Computed values

compound	method	remark	harmonic free energy of adsorption at 10 Pa (200 °C) [eV]	harmonic free energy of adsorption at 10 Pa (300 °C) [eV]	harmonic free energy of adsorption at 10 Pa (400 °C) [eV]
cyclo[C(CH3)CH2CH2CH2CH] adsorbed on Si-terminated PtSi(011) (axes b < a < c)	r²SCAN+rVV10//rev-vdW-DF2	the same calculation in rev-vdW-DF2 missed its lab check on binding energies	-0.67	-0.38	-0.10
SiF2(ads) on Ir(111)	rev-vdW-DF2	this method missed its lab check on binding energies	-1.85	-1.60	-1.34
CH3F(ads) on Pt(111)	rev-vdW-DF2	this method missed its lab check on binding energies	0.76	0.95	1.14
NHNH(ads) on Mo(321)	rev-vdW-DF2	this method missed its lab check on binding energies	-2.29	-2.03	-1.77
cyclo[CH2CH2CH2CH2CH2] adsorbed on Si-terminated hexagonal MoSi2(10-11)	rev-vdW-DF2	this method missed its lab check on binding energies	0.71	0.94	1.17
TiF3/γ-TiAl(110) (Al-terminated)	r²SCAN+rVV10//rev-vdW-DF2	the same calculation in rev-vdW-DF2 missed its lab check on binding energies; the energy of spin polarization is rev-vdW-DF2's; the slab's lower magnetic state isn't used	-1.43	-1.15	-0.87
Al(CH3)3 adsorbed on Al-terminated θ-CuAl2(001)	r²SCAN+rVV10//rev-vdW-DF2	the same calculation in rev-vdW-DF2 missed its lab check on binding energies	0.17	0.43	0.69
SiHF3(ads) on Ru(0001)	rev-vdW-DF2	this method missed its lab check on binding energies	0.88	1.09	1.30
atomic Cl adsorbed on N-terminated ε-TaN(10-11)	r²SCAN+rVV10//rev-vdW-DF2	the same calculation in rev-vdW-DF2 missed its lab check on binding energies	-3.96	-3.75	-3.55
AlF adsorbed on Rh(111)	r²SCAN+rVV10//rev-vdW-DF2	the same calculation in rev-vdW-DF2 missed its lab check on binding energies; the slab's lower magnetic state isn't used	-2.53	-2.30	-2.07
AlBr2Cl on the Al-terminated (110) surface of Al3Ti	RPBE//rev-vdW-DF2	the same calculation in rev-vdW-DF2 missed its lab check on binding energies	0.07	0.34	0.60
HCN on the Si-terminated (10-12) surface of TaSi2	RPBE//rev-vdW-DF2	the same calculation in rev-vdW-DF2 missed its lab check on binding energies	0.06	0.33	0.59
CH2CO adsorbed on Ni(111)	optB88-vdW//rev-vdW-DF2	the same calculation in rev-vdW-DF2 missed its lab check on binding energies	-0.02	0.24	0.51
Al(N(CH3)2)2Cl adsorbed on Al/Rh-terminated RhAl(110)	r²SCAN+rVV10//rev-vdW-DF2	the same calculation in rev-vdW-DF2 missed its lab check on binding energies	-1.38	-1.06	-0.75
C2H4(ads) on Co(0001)	rev-vdW-DF2	this method missed its lab check on binding energies	0.03	0.28	0.53
SiF4 adsorbed on Si-terminated C49-TiSi2(021) (axes a < c < b)	optB88-vdW//rev-vdW-DF2	the same calculation in rev-vdW-DF2 missed its lab check on binding energies	0.81	1.02	1.22
CH3N(CH3)CH2CHNCH3 adsorbed on Si-terminated CoSi2(111)	optB88-vdW//rev-vdW-DF2	the same calculation in rev-vdW-DF2 missed its lab check on binding energies	-0.45	-0.13	0.19
CH3(ads) on W(110)	optB88-vdW//rev-vdW-DF2	the same calculation in rev-vdW-DF2 missed its lab check on binding energies	-1.34	-1.09	-0.84
CO2 on Si-terminated MnP-type RhSi(011), axes b < a < c	rev-vdW-DF2	this method missed its lab check on binding energies	0.40	0.64	0.88
Al(CH3)3 adsorbed on Al/Co-terminated CoAl(110)	r²SCAN+rVV10//rev-vdW-DF2	the same calculation in rev-vdW-DF2 missed its lab check on binding energies; some starts fell apart, so it may be short-lived; the slab's lower magnetic state isn't used	-0.26	0.03	0.32
AlHI2 on the Al-terminated (100) surface of RuAl	r²SCAN+rVV10//rev-vdW-DF2	the same calculation in rev-vdW-DF2 missed its lab check on binding energies	-1.59	-1.31	-1.03
cyclo[C(CH3)(SiH3)CHCHCHCH] adsorbed on Sc/Si-terminated ScSi(010) (axes c < a < b)	r²SCAN+rVV10//rev-vdW-DF2	the same calculation in rev-vdW-DF2 missed its lab check on binding energies; the program warned about an electronic state	-0.87	-0.57	-0.28
CH3NH2 bound to the (001) face of β-Mo2N terminated by both molybdenum and nitrogen	r²SCAN+rVV10//rev-vdW-DF2	the same calculation in rev-vdW-DF2 missed its lab check on binding energies	-0.29	-0.05	0.20
HI adsorbed on the Si-terminated TiSi(210) surface (b < c < a)	rev-vdW-DF2	this method missed its lab check on binding energies	0.41	0.63	0.85